Simulation summary

| Crystal | System | Method | Remark | Piezoelectric constant e<sub>33</sub> [C/m²] | Piezoelectric constant e<sub>31</sub> [C/m²] | Piezoelectric constant e<sub>15</sub> [C/m²] | e31,f piezoelectric coefficient of a substrate-clamped film [C/m²] |
|---|---|---|---|---|---|---|---|
| boron- and lutetium-codoped wurtzite AlN, with 16.7% and 16.7% of cation sites occupied, respectively | stress-free, one quasi-random Al32B8Lu8N48 cell, single domain | DFT (PBEsol) | not checked against measurements | 1.44 | -0.78 | -0.26 | -1.44 |